compound	symmetry	functional	remark	result
MgOsZnH6	F-43m, no. 216	r²SCAN+D3	-	computed electronic band gap 3.20 eV
Co8Al3B6	Cmmm, no. 65	DFT-r2SCAN	-	magnetization M 0.00 Bohr magnetons per atom
Sc3ON	Imm2, no. 44	the learned potential PET-MAD, at its own relaxed structure and not DFT's	-	V_0 (MLIP-relaxed structure) 13.65 Å³ per atom; MLIP formation energy (MLIP-relaxed structures) -2.176 eV atom⁻¹; MLIP energy above competing phases (MLIP-relaxed structures) 57 meV/atom
K2SnGeH6	Pm, no. 6	r²SCAN+rVV10	-	magnetization M 0.00 Bohr magnetons per atom
AgFeSe2	Pna21, no. 33	DFT-r2SCAN	-	effective mass of electrons 4.19 m_0
LiMo2S4	I4122, no. 98	DFT-r2SCAN	-	E_f -0.84 eV atom⁻¹
RbMo2SbO8	P2/c, no. 13	r²SCAN+rVV10	-	computed electronic band gap 2.97 eV
ScTi2Pt	P42/mmc, no. 131	DFT-r2SCAN	the magnetic order is undecided	maximum on-site magnetic moment 0.42 Bohr magnetons; net magnetization 0.21 T; abs((N_↑ − N_↓)/(N_↑ + N_↓)) at E_F 5 %; E(lowest non-FM order) − E(FM) 0.0 meV per magnetic atom